Task: estimate the r2SCAN meta-GGA result for GaAmO3 [P63/mmc].
Answer: nearest neighbours (Ga–O) 1.84 Å and nearest neighbours (Am–O) 2.35 Å

Q: What does r2SCAN meta-GGA give for BiIrO4 [C2/c]?
A: The plasma frequency is 0.76 eV, the rms Fermi velocity is 1.15 ×10⁵ m/s, the resistivity times mean free path is 111 ×10⁻¹⁶ Ω m², the lowest plasma frequency is 0.71 eV, the highest plasma frequency is 0.82 eV and the resistivity times mean free path along best axis is 99.1 ×10⁻¹⁶ Ω m².

Task: estimate the r2SCAN+rVV10 result for Sr6PtSb2 [P-62m, #189].
Answer: net spin moment (with spin-orbit coupling) 0.77 μB per formula unit

Q: What does r2SCAN meta-GGA give for WMo2Cr [F-43m, #216]?
A: The reflectance (450 nm) is 61 %, the reflectance (550 nm) is 59 %, the reflectance (633 nm) is 58 % and the reflectance (650 nm) is 58 %.

Task: estimate the r2SCAN meta-GGA result for 155Gd Mössbauer spectroscopy of CaGdNi2Zn [Imm2, #44].
Answer: isomer shift against a source in SmPd3 (Gd) 0.09 mm/s, quadrupole coupling (Gd) 5.45 mm/s, field gradient Vzz (Gd) 12.4 ×10²¹ V/m² and field gradient's asymmetry (Gd) 0.42

Q: What does r2SCAN+rVV10 give for La3Au3Sb4 [I-43d]?
A: The mean Bader basin volume (La) is 22.0 Å³, the mean Bader basin volume (Au) is 24.7 Å³ and the mean Bader basin volume (Sb) is 30.4 Å³.

Task: estimate the HSE06 hybrid DFT result for C26H32N2NiO2S4 [P-1].
Answer: calculated band gap 3.32 eV

Task: estimate the HSE06 hybrid DFT result for Zr2As2TeSe [Imm2, #44].
Answer: calculated band gap with spin-orbit coupling 0.00 eV